amorphous In-Zn oxide (In:Zn = 5:1), O atom (neighbours In at 2.10 Å (which has 5 O), In at 2.12 Å (5 O), In at 2.30 Å (6 O), In at 2.31 Å (5 O); 2.43 Å from the defect) at an O vacancy (charge 0; the missing O was bonded to 4 In; nearest metals In at 1.9 Å, In at 2.3 Å, In at 2.5 Å, In at 2.7 Å and Zn at 3.1 Å) by LAK on r2SCAN geometries (remark: such values missed their lab check; a learned potential made the glass; it may ionize in a larger cell) -> ¹⁷O NMR quadrupolar coupling parameter C_Q 2.25 MHz, EFG asymmetry parameter η 0.04
amorphous ternary oxide containing gallium and zinc in a mole ratio of 2 to 1, O atom (bonded to 2 Ga and 1 Zn; 3.86 Å from the defect) at an O vacancy holding two H (charge 0; as two H on metals; the missing O was bonded to 3 Ga; nearest metals Ga at 1.8 Å, Ga at 2.1 Å, Ga at 2.2 Å, Zn at 3.4 Å and Ga at 3.5 Å) by LAK on r2SCAN geometries (remark: such values missed their lab check; a learned potential made the glass) -> ¹⁷O NMR quadrupolar coupling parameter C_Q 4.77 MHz
amorphous ternary oxide containing gallium and zinc in a mole ratio of 1 to 1, O atom (of a hydroxyl; neighbours Zn at 1.96 Å (which has 4 O), Ga at 2.11 Å (5 O), Zn at 2.27 Å (5 O); H at 0.974 Å; 0.97 Å from the defect) at interstitial H (charge -1; as a hydroxyl; nearest metals Zn at 2.4 Å, Zn at 2.5 Å, Ga at 2.6 Å, Ga at 2.8 Å and Zn at 3.0 Å) by HSE06 on r2SCAN geometries (remark: such values missed their lab check; a learned potential made the glass; metals trap two of the electrons; includes a lasting rearrangement of the glass) -> ¹⁷O NMR quadrupolar coupling parameter C_Q -5.91 MHz, EFG asymmetry parameter η 0.18
amorphous ternary oxide containing indium and zinc in a mole ratio of 1 to 1, O atom (bonded to 2 In and 2 Zn at 1.96 to 2.22 Å), defect-free, quenched sample 6 by r2SCAN with semicore states (remark: such values missed their lab check; a learned potential made the glass; the sign means little, as η is near 1) -> ¹⁷O NMR quadrupolar coupling parameter C_Q 1.98 MHz
amorphous 3:2:1 indium-gallium-zinc oxide, O atom (bonded to 3 In and 1 Zn; 3.24 Å from the defect) at an O vacancy holding one H (charge +1; as H on metal; the missing O was bonded to 2 In, 1 Ga and 1 Zn; nearest metals In at 2.0 Å, In at 2.1 Å, Ga at 2.7 Å, Zn at 2.9 Å and Zn at 3.0 Å) by HSE06 on r2SCAN geometries (remark: such values missed their lab check; a learned potential made the glass; the sign means little, as η is near 1) -> ¹⁷O NMR quadrupolar coupling parameter C_Q -3.34 MHz
amorphous ternary oxide containing gallium and zinc in a mole ratio of 1 to 2, O atom (bonded to 1 Ga and 2 Zn; 3.48 Å from the defect) at an O vacancy holding two H (charge 0; as two H on metals; the missing O was bonded to 4 Zn; nearest metals Zn at 1.6 Å, Zn at 1.8 Å, Zn at 2.3 Å, Zn at 2.6 Å and Zn at 3.4 Å) by HSE06 on r2SCAN geometries (remark: such values missed their lab check; a learned potential made the glass) -> ¹⁷O NMR quadrupolar coupling parameter C_Q 4.95 MHz
amorphous ternary oxide containing indium and zinc in a mole ratio of 2 to 1, O atom (bonded to 4 In at 2.13 to 2.48 Å), defect-free, quenched sample 8 by LAK on r2SCAN geometries (remark: such values missed their lab check; a learned potential made the glass) -> ¹⁷O NMR quadrupolar coupling parameter C_Q 3.27 MHz
amorphous ternary oxide containing indium and gallium in a mole ratio of 1 to 5, O atom (bonded to 3 Ga; 2.86 Å from the defect) at interstitial H (charge -1; as H on metal; nearest metals Ga at 1.5 Å, Ga at 2.7 Å, Ga at 2.8 Å, Ga at 2.9 Å and Ga at 3.1 Å) by HSE06 on r2SCAN geometries (remark: such values missed their lab check; a learned potential made the glass; usually not the lowest form at this charge) -> ¹⁷O NMR quadrupolar coupling parameter C_Q 5.63 MHz
amorphous 10:1:1 indium-gallium-zinc oxide, O atom (bonded to 2 In, 1 Ga and 1 Zn; 3.88 Å from the defect) at interstitial H (charge -1; as H on metal; nearest metals In at 1.8 Å, Ga at 2.3 Å, In at 2.9 Å, In at 2.9 Å and In at 3.7 Å) by LAK on r2SCAN geometries (remark: such values missed their lab check; a learned potential made the glass; usually not the lowest form at this charge) -> ¹⁷O NMR quadrupolar coupling parameter C_Q -3.26 MHz
amorphous 2:1:2 indium-gallium-zinc oxide, O atom (bonded to 2 In, 1 Ga and 1 Zn; to 2 In and 1 Ga without the defect; 3.61 Å from the defect) at an O vacancy holding one H (charge -1; as H on metal; the missing O was bonded to 3 In and 1 Zn; nearest metals In at 1.8 Å, In at 2.2 Å, Zn at 2.2 Å, In at 2.3 Å and Zn at 3.7 Å) by DFT (r2SCAN) (remark: such values missed their lab check; a learned potential made the glass; it may ionize in a larger cell; metals trap two of the electrons, and in HSE06 such forms are almost never as stable as charge +1) -> ¹⁷O NMR quadrupolar coupling parameter C_Q 2.79 MHz, EFG asymmetry parameter η 0.20
amorphous In-Ga-Zn oxide (In:Ga:Zn = 2:1:3), O atom (bonded to 1 In, 1 Ga and 2 Zn; 3.96 Å from the defect) at an O vacancy holding two H (charge +2; as one H on metal and a hydroxyl; the missing O was bonded to 3 In and 1 Zn; nearest metals In at 2.0 Å, Zn at 2.3 Å, In at 2.4 Å, In at 2.8 Å and Zn at 2.8 Å) by HSE06 on r2SCAN geometries (remark: such values missed their lab check; a learned potential made the glass) -> ¹⁷O NMR quadrupolar coupling parameter C_Q 1.07 MHz
amorphous 2:3:1 indium-gallium-zinc oxide, O atom (bonded to 2 In, 1 Ga and 1 Zn; 3.82 Å from the defect) at interstitial H (charge -1; as a hydroxyl; nearest metals Ga at 2.3 Å, Ga at 2.4 Å, In at 2.7 Å, In at 2.8 Å and In at 3.0 Å) by DFT (r2SCAN) (remark: such values missed their lab check; a learned potential made the glass; metals trap two of the electrons, and in HSE06 such forms are almost never as stable as charge +1; includes a lasting rearrangement of the glass) -> ¹⁷O NMR quadrupolar coupling parameter C_Q -3.82 MHz, EFG asymmetry parameter η 0.61
amorphous 3:1:1 indium-gallium-zinc oxide, O atom (bonded to 4 In at 2.17 to 2.27 Å), defect-free, quenched sample 6 by LAK on r2SCAN geometries (remark: such values missed their lab check; a learned potential made the glass) -> ¹⁷O NMR quadrupolar coupling parameter C_Q -2.20 MHz
amorphous Ga-Zn oxide (Ga:Zn = 5:1), O atom (bonded to 3 Ga at 1.82 to 1.92 Å) (the lower in coupling of 2 such), defect-free, quenched sample 4 by r2SCAN with semicore states (remark: such values missed their lab check; a learned potential made the glass) -> ¹⁷O NMR quadrupolar coupling parameter C_Q 5.18 MHz
amorphous ternary oxide containing indium and gallium in a mole ratio of 1 to 2, O atom (bonded to 1 In and 2 Ga at 1.82 to 2.17 Å), defect-free, quenched sample 8 by r2SCAN with semicore states (remark: such values missed their lab check; a learned potential made the glass) -> ¹⁷O NMR quadrupolar coupling parameter C_Q 6.13 MHz
amorphous 1:1:2 indium-gallium-zinc oxide, O atom (bonded to 3 In; 3.25 Å from the defect) at interstitial H (charge +1; as a hydroxyl; nearest metals Zn at 2.4 Å, Zn at 2.4 Å, Zn at 2.5 Å, In at 2.7 Å and Zn at 2.8 Å) by HSE06 on r2SCAN geometries (remark: such values missed their lab check; a learned potential made the glass; includes a lasting rearrangement of the glass) -> ¹⁷O NMR quadrupolar coupling parameter C_Q 6.52 MHz
amorphous 1:3:6 indium-gallium-zinc oxide, O atom (bonded to 1 Ga and 2 Zn at 1.84 to 1.97 Å), defect-free, quenched sample 6 by LAK on r2SCAN geometries (remark: such values missed their lab check; a learned potential made the glass) -> ¹⁷O NMR quadrupolar coupling parameter C_Q 4.75 MHz
amorphous 1:4:1 indium-gallium-zinc oxide, O atom (bonded to 2 Ga and 1 Zn; 3.69 Å from the defect) at an O vacancy holding one H (charge -1; as H on metal; the missing O was bonded to 1 In, 1 Ga and 1 Zn; nearest metals Zn at 2.2 Å, Ga at 2.2 Å, In at 2.5 Å, Ga at 2.8 Å and Zn at 3.1 Å) by HSE06 on r2SCAN geometries (remark: such values missed their lab check; a learned potential made the glass; it may ionize in a larger cell; metals trap two of the electrons, and in HSE06 such forms are almost never as stable as charge +1) -> ¹⁷O NMR quadrupolar coupling parameter C_Q 6.39 MHz
amorphous ternary oxide containing indium and gallium in a mole ratio of 2 to 1, O atom (bonded to 3 In and 1 Ga; 2.78 Å from the defect) at an O vacancy holding two H (charge 0; as two H on metals; the missing O was bonded to 1 In and 2 Ga; nearest metals Ga at 1.9 Å, Ga at 2.0 Å, In at 2.5 Å, In at 3.1 Å and In at 3.3 Å) by LAK on r2SCAN geometries (remark: such values missed their lab check; a learned potential made the glass) -> ¹⁷O NMR quadrupolar coupling parameter C_Q 2.54 MHz
amorphous ternary oxide containing indium and zinc in a mole ratio of 1 to 5, O atom (bonded to 1 In and 3 Zn; to 1 In and 4 Zn without the defect; 2.14 Å from the defect) at an O vacancy (charge +2; the missing O was bonded to 4 Zn; nearest metals Zn at 1.9 Å, Zn at 2.0 Å, Zn at 2.1 Å, Zn at 2.9 Å and Zn at 3.3 Å) by LAK on r2SCAN geometries (remark: such values missed their lab check; a learned potential made the glass; the sign means little, as η is near 1) -> ¹⁷O NMR quadrupolar coupling parameter C_Q 2.97 MHz
amorphous ternary oxide containing indium and gallium in a mole ratio of 3 to 1, O atom (bonded to 2 In and 2 Ga; 3.63 Å from the defect) at interstitial H (charge +1; as a hydroxyl; nearest metals Ga at 2.5 Å, In at 2.5 Å, In at 2.6 Å, In at 2.6 Å and In at 3.1 Å) by HSE06 on r2SCAN geometries (remark: such values missed their lab check; a learned potential made the glass) -> ¹⁷O NMR quadrupolar coupling parameter C_Q 3.15 MHz
amorphous In-Ga oxide (In:Ga = 1:1), O atom (bonded to 3 Ga; 2.68 Å from the defect) at an O vacancy holding one H (charge +1; as H on metal; the missing O was bonded to 1 In and 2 Ga; nearest metals Ga at 1.9 Å, Ga at 1.9 Å, In at 2.4 Å, In at 3.4 Å and Ga at 3.5 Å) by LAK on r2SCAN geometries (remark: such values missed their lab check; a learned potential made the glass) -> ¹⁷O NMR quadrupolar coupling parameter C_Q 5.54 MHz
amorphous In-Ga-Zn oxide (In:Ga:Zn = 3:1:2), O atom (bonded to 2 In and 1 Ga; to 3 In without the defect; 2.73 Å from the defect) at an O vacancy with one H 4.4 Å away (charge -1; as H on metal; the missing O was bonded to 3 In; the metals nearest to the vacant site are In at 1.5 Å, In at 2.2 Å, Ga at 2.5 Å, In at 2.7 Å and In at 3.5 Å) by HSE06 on r2SCAN geometries (remark: such values missed their lab check; a learned potential made the glass; it may ionize in a larger cell; metals trap two of the electrons, and in HSE06 such forms are almost never as stable as charge +1; includes a lasting rearrangement of the glass) -> ¹⁷O NMR quadrupolar coupling parameter C_Q 4.32 MHz
amorphous ternary oxide containing indium and zinc in a mole ratio of 1 to 2, O atom (bonded to 1 In and 3 Zn; 3.71 Å from the defect) at interstitial H (charge -1; as H on metal; nearest metals Zn at 1.7 Å, In at 2.0 Å, Zn at 2.7 Å, In at 2.8 Å and Zn at 2.9 Å) by DFT (r2SCAN) (remark: such values missed their lab check; a learned potential made the glass; usually not the lowest form at this charge; includes a lasting rearrangement of the glass) -> ¹⁷O NMR quadrupolar coupling parameter C_Q 3.59 MHz, EFG asymmetry parameter η 0.32